compound	space group	case	method	remark	result
(100)-oriented tetragonal Cu2Ni5Ti surface	#139	9.0 Å thick	HSE06	-	work function 4.46 eV
(110)-oriented tetragonal PdTa surface	#123	11.8 Å thick	PBEsol	-	calculated band gap 0.00 eV
orthorhombic AlCo3Mn2	#65	-	HSE06	-	density of states within about 0.2 eV of the Fermi level 0.508 states/eV per atom; spin polarisation near the Fermi level -41.42 %; largest spin moment on one atom 3.453 μB
hexagonal Al2PdPtZr2	#187	Au substituting for Pd, 1 of 6 replaced	LDA	-	density of states within about 0.4 eV of the Fermi level 0.637 states/eV per atom
cubic MgMoO6Ra2	#225	-	r²SCAN	-	lattice constant a 8.226 Å
magnesium metagermanate ilmenite	-	P substituting for O, 1 of 24 replaced	HSE06	-	lattice constant a 5.016 Å; lattice constant c 14.00 Å; mean distance from the doped site to its 4 nearest neighbours 2.297 Å; change in volume per atom 4.711 %
triclinic HgS2Tl4	#2	I substituting for S, 1 of 10 replaced	r²SCAN	doubtful	substitution energy 0.16 eV
(110)-oriented cubic AlCoRhZn surface	#216	4.1 Å thick	r²SCAN	-	magnetic moment 0.41 μB/atom
(11-20)-oriented rhombohedral CoCu5Ni2 surface	#160	3.7 Å thick	PET-OMat-S (machine-learned potential)	-	surface energy 2.00 J/m2
(001)-oriented tetragonal Hf2Sb surface	#139	9.4 Å thick	r²SCAN	-	work function 4.15 eV
orthorhombic Cu2Ni5Ru	#71	-	SevenNet-l3i5 (machine-learned potential)	-	bulk modulus 207 GPa
Au5Cu	P4/mmm	(110) surface, 6.1 Å film	AM05	-	work function 5.01 eV
Ba2HfNbO6	I4/mmm	Se substituting for O, 1 in 18	r²SCAN	-	lattice constant a 6.009 Å; lattice constant c 8.267 Å; mean distance from the doped site to its 2 nearest neighbours 2.404 Å; change in volume per atom 5.186 %
tetragonal O4Ra2Zr	#139	-	r²SCAN	-	hole mass (harmonic mean over directions) 1.303 m_e
CaRuCoSi2	I-4m2	(100) surface, 12.0 Å film	HSEsol	doubtful: it includes the strain energy of another functional's geometry	surface energy 2.19 J/m2
(110)-oriented tetragonal Ba5GaMg4 surface	#123	8.8 Å thick	HSE06	-	work function 2.53 eV